Computed values

AFQMC run on wurtzite beryllium monoxide (P6_3mc, hexagonal) finished: crystal binding energy relative to isolated atoms = 6.194 eV/atom [lab value: cohesive energy 280.55 kcal/mol (single crystal, atomization enthalpy at 298.15 K)]
AFQMC run on LiI (lithium iodide) (P-3m1, trigonal) finished: crystal binding energy relative to isolated atoms = 2.920 eV/atom [lab value: LiI (Fm-3m): cohesive energy 2.8 eV per atom (from formation heats)]
AFQMC run on SiH3I (Pmn2_1, orthorhombic) finished: crystal binding energy relative to isolated atoms = 2.772 eV/atom
AFQMC run on Na3PO4 (sodium orthophosphate) (I-42m, tetragonal) finished: crystal binding energy relative to isolated atoms = 4.590 eV/atom [lab value: Na3PO4 (P-421c): cohesive energy 3550.7 kJ/mol, or 4.6 eV per atom (enthalpy of atomisation at 298 K)]
AFQMC run on LiNa2CuO2 (I4/mmm, tetragonal) finished: crystal binding energy relative to isolated atoms = 3.488 eV/atom
AFQMC run on CsHO (Cmc2_1, orthorhombic) finished: crystal binding energy relative to isolated atoms = 3.410 eV/atom
AFQMC run on GeSiN2O (Cm, monoclinic) finished: crystal binding energy relative to isolated atoms = 5.458 eV/atom
AFQMC run on RbMgH2F (P4/mmm, tetragonal) finished: crystal binding energy relative to isolated atoms = 3.000 eV/atom
AFQMC run on NaAgBr2 (R-3m, rhombohedral) finished: crystal binding energy relative to isolated atoms = 2.835 eV/atom
AFQMC run on Al3InSi2S2 (C2, monoclinic) finished: crystal binding energy relative to isolated atoms = 4.024 eV/atom
AFQMC run on NaAlGeO4 (I-4, tetragonal) finished: crystal binding energy relative to isolated atoms = 5.282 eV/atom
AFQMC run on SrO (strontium monoxide) (P6_3/mmc, hexagonal), from an initial WZ structure finished: crystal binding energy relative to isolated atoms = 5.095 eV/atom [lab value: SrO (Fm-3m): cohesive energy 1002 kJ/mol (heats of formation)]